DFT results

Within r2SCAN ΔSCF, an In atom (with a share of the trapped electrons; neighbours O at 2.16, 2.25, 2.30 and 2.39 Å; nearest metal In at 3.04 Å; 5.12 Å from the defect) at an O vacancy holding one H (charge -1; as H on metal; the missing O was bonded to 1 In, 1 Ga and 1 Zn; nearest metals Ga at 1.8 Å, Zn at 2.1 Å, In at 2.3 Å, Zn at 2.9 Å and Zn at 3.2 Å) in low-density a-InGaZnO4 (ρ = 5.24 g/cm³) (remark: not checked against measurements; a learned potential made the glass; it may ionize in a larger cell; metals trap two of the electrons, and in HSE06 such forms are almost never as stable as charge +1; without the cell's charged background, about 0.2 eV higher per unit of positive charge) is found to have an In 3d chemical shift in binding energy, referenced to the average of all In sites in the defect-free film of -0.81 eV.